DFT results

In2PBr (Pmn21), +1.5% uniaxial strain along [100]; PBE+D3(BJ); energy relative to the unstrained cell: 1.066 meV/atom; uniaxial stress, positive in tension: 0.763 GPa
In5Ga3Se8 (P3m1), +3.6% shear strain between [0001] and [1-100]; PET-OMAD-S+D3(BJ) (machine-learned potential); energy relative to the unstrained cell: 1.380 meV/atom; shear stress: 0.462 GPa
Ge11Si (Cm), +1% biaxial strain in the (010) plane, other dimensions held; Tersoff (force field); energy relative to the unstrained cell: 2.721 meV/atom; mean in-plane stress, positive in tension: 1.885 GPa
NiAs-type chromium(II) selenide (P63/mmc), +1.8% shear strain between [1-100] and [0001]; CHGNet 0.3.0 (machine-learned potential) (remark: not the ground state); energy relative to the unstrained cell: 0.619 meV/atom; shear stress: 0.506 GPa
Zr2HfTaGe4 (Pmmm), +0.5% biaxial strain in the (010) plane; PET-OMAD-S (machine-learned potential); energy relative to the unstrained cell: 0.904 meV/atom; mean in-plane stress, positive in tension: 1.595 GPa
Ba3SnNb2O9 (P-3m1), +2.25% shear strain between [11-20] and [1-100]; PET-MAD-S 1.6 (machine-learned potential); energy relative to the unstrained cell: 1.454 meV/atom; shear stress: 1.343 GPa
trigonal lithium niobate, -1.2% biaxial strain in the (11-20) plane; PET-MAD-S 1.6 (machine-learned potential); energy relative to the unstrained cell: 2.228 meV/atom; mean in-plane stress, positive in tension: -2.926 GPa
LaYO3 (lanthanum yttrium oxide) (P3m1), +1.5% biaxial strain in the (10-10) plane; DFT-PBE; energy relative to the unstrained cell: 1.292 meV/atom; mean in-plane stress, positive in tension: 0.981 GPa
Cd2SeTe (P3m1), +2.4% biaxial strain in the (0001) plane, other dimensions held; PBE+D3(BJ); energy relative to the unstrained cell: 10.70 meV/atom; mean in-plane stress, positive in tension: 2.135 GPa
Ga2AlSb3 (P3m1), +2% biaxial strain in the (10-10) plane; DFT-PBEsol; energy relative to the unstrained cell: 7.614 meV/atom; mean in-plane stress, positive in tension: 1.995 GPa
BaSrHfTiO6 (F-43m), +3.6% biaxial strain in the (110) plane; DFT-PBE; energy relative to the unstrained cell: 26.25 meV/atom; mean in-plane stress, positive in tension: 7.694 GPa
CdS (cadmium sulfide) (P63mc), +2.4% shear strain between [11-20] and [1-100]; CHGNet 0.3.0 (machine-learned potential); energy relative to the unstrained cell: 0.522 meV/atom; shear stress: 0.250 GPa